Simulation summary

Compound; Symmetry; System; Method; Bandgap of the input band structure (HSE06 with SOC) [eV]
CuAgAsP3; P21/c; -; r2SCAN's bands fitted to HSE06's (with spin-orbit coupling); 1.00
Ga₁₂ZnK₄P₁₀; I4̄3m; temperature: 900, bands: hse06, carriers: electrons, doping: 19; r2SCAN's bands fitted to HSE06's (with spin-orbit coupling); 1.53
Cu₃TaPo₄; P4̄3m; temperature: 900, bands: hse06, carriers: electrons, doping: 19; r2SCAN's bands fitted to HSE06's (with spin-orbit coupling); 1.08
stannite ZnAg₂SiSe₄; -; temperature: 600, bands: hse06, carriers: holes, doping: 19; r2SCAN's bands fitted to HSE06's (with spin-orbit coupling); 1.39